| Formula | Space group | Functional | Result | observed |
|---|---|---|---|---|
| ordered inverse spinel magnesium orthotitanate | - | PBE0 | net spin moment 0.0 μB per atom | - |
| La2TeI2 | R-3m | r2SCAN+rVV10 | enthalpy of formation -1.7 eV/atom | - |
| ordered In0.2Al0.8P | I-4 | hybrid DFT (HSE06) | calculated Eg 2.4 eV | - |
| alpha-sodium aluminate | - | r2SCANh | calculated minimum vertical gap between the valence and conduction bands 6.87 eV; crystallographic density Dx 3.66 g/cc; energy relative to competing phases 26 meV/atom | density = 3.61 g/cm³ (α-NaFeO2 type, high-pressure form, synthesised at 110 kbar and 900 C) |
| TiRuO4 | Cmmm | DFT (r2SCAN) | crystallographic density Dx 5.59 g/cc; energy relative to competing phases 62 meV/atom; energy of cohesion 5.92 eV/atom; Fermi-level density of states 0.10 per eV per atom | - |
| Li47N11Te7 | Cm | DFT (r2SCAN) | calculated Eg 2.7 eV | - |
| LiIn3I6 | Fm-3m | r2SCAN+rVV10 | net spin moment 0.0 μB per atom | - |
| TlScS2 | P63/mmc | DFT (r2SCAN) | enthalpy of formation -1.6 eV/atom | - |
| NaGa2H7 | C2 | DFT (r2SCAN) | enthalpy of formation 0.0 eV/atom | - |
| KClF2 | I4/mcm | hybrid DFT (HSE06) | calculated minimum vertical gap between the valence and conduction bands 5.07 eV | - |
| Sc2IrCu | Fm-3m | DFT (r2SCAN) | calculated Eg 0.0 eV | - |
| stannite Cu2CdSiTe4 | - | DFT (r2SCAN) | net spin moment 0.0 μB per atom | - |
| Mn4F11 | P1 | r2SCAN+U+rVV10 | maximum on-site magnetic moment 4.01 Bohr magnetons; saturation magnetic polarisation Js 1.00 T; E(lowest non-FM order) − E(FM) 11 meV per magnetic atom | - |
| Mn3Si2B3O12 | Ia-3d | r2SCAN+U | crystallographic density Dx 4.56 g/cc; energy relative to competing phases 157 meV/atom; Fermi-level density of states 0.47 per eV per atom | - |
| iodine | P-1 | r2SCAN+D3 | crystallographic density Dx 4.82 g/cc; energy relative to competing phases 32 meV/atom; Fermi-level density of states 0.38 per eV per atom | I2 (orthorhombic, Cmce): density = 4.93 g/cm³ (293 K) |
| Na3BiO4 | P2/c | DFT (r2SCAN) | enthalpy of formation -1.5 eV/atom | formation enthalpy = -291 kcal/mol (298 K) |